Computed values

CuCl(110), top Cu atom (originally bonded to 3 Cl) carrying 1 SMe2, 1.60 nm² cell; r2SCAN+rVV10 (remark: the whole slab distorted, so it may not be the real surface); Bader charge of the Cu atom 0.59 e; total Bader charge of the ligands 0.15 e; outward displacement of the Cu atom 0.59 Å; length of the Cu atom's shortest bond to the surface 2.29 Å; number of the Cu atom's remaining bonds to the surface 3
CuCl$_{2}$ (001) surface, top Cu atom (originally bonded to 4 Cl) carrying 1 PEt3, lateral cell area of 1.67 nm²; r2SCAN+rVV10 (remark: a lower magnetic state may exist; a state may be metastable); Bader charge of the Cu atom 0.83 e; total Bader charge of the ligands 0.48 e; outward displacement of the Cu atom 1.54 Å; length of the Cu atom's shortest bond to the surface 2.29 Å; number of the Cu atom's remaining bonds to the surface 4
ferroelectric lithium tantalate, interstitial Cu atom ($\mathrm{Cu_{i}}$); DFT-r2SCAN (remark: the guest may have taken a host atom's site; this charge state isn't settled); Bader charge of the Cu atom (defect charge +5) 1.55 e
Ga$_{3}$AlP$_{4}$ [P$\bar{4}$3m], Cu on the Ga site ($\mathrm{Cu_{Ga}}$), ordered alloy; DFT-r2SCAN; Bader charge of the Cu atom (defect charge -2) 0.26 e